First-principles data

Compound  Symmetry  Case  Method  Result
tetragonal CuTi2Ge  P4/mmm  -1% biaxial strain in the (001) plane  hybrid DFT (HSE06)  softest optical mode frequency at q = 0 (negative if unstable) 133.2 cm^-1
orthorhombic ZrSc3  Pmm2  -  DFT (PBEsol)  softest optical mode frequency at q = 0 (negative if unstable) 102.7 cm^-1; electron-phonon coupling strength λ 0.562; electronic mean free path ℓ at 300 K 1.863 nm
cubic InCuNiHf  F-43m  -3% biaxial strain in the (001) plane  DFT (PBEsol)  softest optical mode frequency at q = 0 (negative if unstable) 135.3 cm^-1
triclinic Hg3As2I2  P-1  -  r2SCAN+D3(BJ)  softest optical mode frequency at q = 0 (negative if unstable) 26.99 cm^-1
tetragonal V2TaZrGe2  P4mm  -  PET-OMAD-S (machine-learned potential)  softest optical mode frequency at q = 0 (negative if unstable) 95.28 cm^-1
trigonal GeHf2Te3  P-3m1  -  DFT (PBEsol)  softest optical mode frequency at q = 0 (negative if unstable) 36.05 cm^-1
trigonal InAl5As6  P-31m  -  DFT (PBEsol)  softest optical mode frequency at q = 0 (negative if unstable) 59.50 cm^-1
SrMgPt2Si2  P-3m1  -  DFT (PBEsol)  softest optical mode frequency at q = 0 (negative if unstable) 73.47 cm^-1; basal-plane resistivity due to electron-phonon scattering at 300 K 11.22 μΩ cm; phonon-limited electrical resistivity ρ_c at 300 K 154.7 μΩ cm; electron-phonon coupling strength λ 0.458; electronic mean free path ℓ at 300 K 8.375 nm
trigonal Bi2Ni2LaBa  P-3m1  -  DFT (r2SCAN)  softest optical mode frequency at q = 0 (negative if unstable) 43.31 cm^-1
MoIr3  P63/mmc  +2.4% biaxial strain in the (11-20) plane, other dimensions held  DFT (r2SCAN)  softest optical mode frequency at q = 0 (negative if unstable) 90.04 cm^-1
tetragonal Sn5C3  I-42m  -  PET-OMat-S+D3(BJ) (machine-learned potential)  softest optical mode frequency at q = 0 (negative if unstable) 71.42 cm^-1
hexagonal Ga3Pt2Y  P6/mmm  -  DFT (PBEsol)  softest optical mode frequency at q = 0 (negative if unstable) -30.59 cm^-1
orthorhombic Ca2SrBaSi2  Pmn2_1  -  DFT (PBEsol)  softest optical mode frequency at q = 0 (negative if unstable) 57.86 cm^-1
triclinic YPSe4  P-1  at 1 GPa  rVV10  softest optical mode frequency at q = 0 (negative if unstable) 52.48 cm^-1
Hf2SeS  Imma  -  BEEF-vdW  softest optical mode frequency at q = 0 (negative if unstable) -83.94 cm^-1
trigonal Na6OTe2  P-3m1  -  DFT (PBEsol)  softest optical mode frequency at q = 0 (negative if unstable) 40.42 cm^-1; direction-averaged optical dielectric constant 5.051; mean long-wavelength refractive index 2.248; signed birefringence (n_ε − n_ω) 0.042
orthorhombic BeCd3SeTe3  Pmm2  -  hybrid DFT (HSE06)  softest optical mode frequency at q = 0 (negative if unstable) 39.81 cm^-1
tetragonal AlNi7  I4/mmm  +1.5% biaxial strain in the (100) plane  EAM (force field)  softest optical mode frequency at q = 0 (negative if unstable) 150.2 cm^-1
tetragonal Sn3Ge2C  I-4m2  -  PET-OMAD-S (machine-learned potential)  softest optical mode frequency at q = 0 (negative if unstable) 43.92 cm^-1
TiAgB  Cmcm  +1.2% biaxial strain in the (100) plane  DFT (r2SCAN)  softest optical mode frequency at q = 0 (negative if unstable) 139.8 cm^-1
Zr5Te  Cmmm  at 8 GPa  MACE-MPA-0 (machine-learned potential)  softest optical mode frequency at q = 0 (negative if unstable) 49.86 cm^-1
orthorhombic VTi2Si3  Amm2  at 4 GPa  DFT (r2SCAN)  softest optical mode frequency at q = 0 (negative if unstable) 163.8 cm^-1
orthorhombic CuTi5  Cmmm  -  DFT (r2SCAN)  softest optical mode frequency at q = 0 (negative if unstable) 122.3 cm^-1
tetragonal InAuPt2  P4/mmm  -  DFT (PBEsol)  softest optical mode frequency at q = 0 (negative if unstable) 90.48 cm^-1
CaGeO2S  P4mm  -  MACE-MPA-0 (machine-learned potential)  softest optical mode frequency at q = 0 (negative if unstable) 139.7 cm^-1
hexagonal NiGeN2  P6_3/mmc  -  DFT (PBEsol)  softest optical mode frequency at q = 0 (negative if unstable) 54.09 cm^-1
tetragonal ZnMgO2  I4_1/amd  at 5 GPa  DFT (PBEsol)  softest optical mode frequency at q = 0 (negative if unstable) 161.1 cm^-1; isotropic average of the lattice thermal conductivity tensor at 300 K 18.48 W/(m·K); lattice thermal conductivity perpendicular to the c axis at 300 K 19.05 W/(m·K); κ_L along the c axis at 300 K 17.34 W/(m·K); average κ_L at 300 K (isotopically pure) 18.77 W/(m·K)
KH2N  P21/m  -  r2SCAN+D4  softest optical mode frequency at q = 0 (negative if unstable) 79.27 cm^-1; direction-averaged optical dielectric constant 2.556; mean long-wavelength refractive index 1.599
monoclinic tungsten diphosphide  C2/m  +1.5% uniaxial strain along [100]  PET-MAD-S 1.6 (machine-learned potential)  softest optical mode frequency at q = 0 (negative if unstable) 130.4 cm^-1
Ti3MoAl2  P-3m1  -  PET-OMat-S (machine-learned potential)  softest optical mode frequency at q = 0 (negative if unstable) 112.7 cm^-1
In2Ga3AsBi4  R3m  -  DFT (PBEsol)  softest optical mode frequency at q = 0 (negative if unstable) 19.52 cm^-1
rhombohedral Mg2SeTe  R-3m  -  DFT (PBEsol)  softest optical mode frequency at q = 0 (negative if unstable) 77.59 cm^-1